We ran DFT (LDA) on CaZn$_{4}$ (space group I4/mmm) (in the CaAl$_{4}$ lattice) and found that its near-Fermi-level density of states (DOS, window half-width ≈ 0.2 eV) is 0.508 states/eV per atom.
When wurtzite AlN (space group P6$_{3}$mc) ((10-10) biaxial strain, ε$_{∥}$ = -3.6%, ε$_{⊥}$ = 0) is calculated with hybrid DFT (HSE06), the calculated E$_{g}$^dir is 6.208 eV. Experiment gives unstrained AlN (adamantine, P63mc) a band gap of 6.2 eV (300 K).
When W3Zn2CdGa6 (space group Fmmm) is calculated with r²SCAN+SOC, the near-Fermi-level density of states (DOS, window half-width ≈ 0.4 eV) is 0.129 states/eV per atom.
When TiNb (space group Pm-3m) is calculated with mBEEF, the near-Fermi-level density of states (DOS, window half-width ≈ 0.2 eV) is 1.932 states/eV per atom and the ⟨v$_{F}$⟩ is 3.953 10⁵ m/s.
We ran LDA (VWN) on Ti4WPd3 (space group P4/mmm) and found that its near-Fermi-level density of states (DOS, window half-width ≈ 0.2 eV) is 1.235 states/eV per atom.
We ran DFT-PBEsol on CaMg$_{5}$Se$_{6}$ (space group C2/m) ((100) biaxial strain, ε$_{∥}$ = +1%, ε$_{⊥}$ = 0) (remark: without LO-TO splitting) and found that its top zone-centre optical mode is 308 1/cm.
When VMo$_{2}$ (space group C2/m) is calculated with r²SCAN+rVV10, the average volume per atom is 15 Å^3/atom.
We ran DFT (r2SCAN) on Ge3N4 (space group P31c) (+2.4% uniaxial strain along [11-20]) and found that its average volume per atom is 13 Å^3/atom.